First-principles data

Within rev-vdW-DF2, CCHCH$_{2}$CCCHCHC_ads on iridium (111) is found to have a shortest interfacial C–Ir bond, adsorbate C to surface Ir of 1.94 Å and a largest C-C bond length inside the adsorbate of 1.51 Å.